First-principles data

compound & case & theory & remark & result \\
\hline
clean tungsten (110) surface & ordered monolayer of the carboxylic acid C12H25NO2 (R-COOH → RCOO* + ½ H2, R = 11-aminoundecyl) & BEEF-vdW on rev-vdW-DF2 geometries & this kind of calculation missed its lab check; at one density or more, a carboxylate has bent over, and binds through its carbon too & surface density that minimises the energy per adsorbed molecule (3.54, 4.04 and 4.72 compared) 4.04 molecules/nm² \\
aqueous Ga-O scission with HF₂⁻ as the etching species (GaCl₂(H₂O)-OGa(OH)₂(H₂O) cluster for Ga₂O₃) & extra explicit waters: 3, etchant: 1 M, path: new group binds to the metal first & r2SCAN-D4/SMD//B3LYP-D4 & this method missed its lab check; includes the metal's uptake of water; the metal may hold too few waters; forms with a further bridge, which can be much lower, were left out & relative Gibbs energy of the pre-reactive complex (25 °C, separated reactants as zero) -21.2 kJ/mol; Gibbs free energy change at 25 °C from the separated reactants to transition state 1 (Ga-F bond-forming step) -4.0 kJ/mol; relative Gibbs energy of intermediate 1 (bond intact, new group other than H2O on the metal center, 25 °C, separated reactants = 0) -34.2 kJ/mol; free energy of the second transition state (Ga–F bond formation and hydrogen transfer) with respect to the isolated reactants at 25 °C -14.8 kJ/mol; ΔG(separated reactants → Int2) at 25 °C, with the bond still intact and a new ligand other than water on the metal -42.3 kJ/mol; Gibbs free energy of TS3 (Ga-O bond cleavage) relative to the separated reactants at 25 °C -14.9 kJ/mol \\
amorphous In-Ga oxide (In:Ga = 1:2) & O atom (bonded to 1 In and 2 Ga at 1.91 to 2.17 Å), defect-free, quenched sample 8 & HSE06 on r2SCAN geometries & such values missed their lab check; a learned potential made the glass & ¹⁷O quadrupolar coupling constant C_Q 5.43 MHz \\
free-standing (1̄11) slab of monoclinic (P21/c) Hf₀.₅Zr₀.₅O₂ with 6 cation layers & Hf and Zr in alternate planes, 2×1 cell, bare, doped with 2 Y for Hf and 1 O vacancy per 88 Å² cell, dopants in the outermost cation layer & one-shot HSE06 on r2SCAN+rVV10 orbitals and geometries & the same calculation in r2SCAN+rVV10 missed its lab check & energy change on moving Y from the middle of the film to this layer (negative if favorable) -1.100 eV per Y \\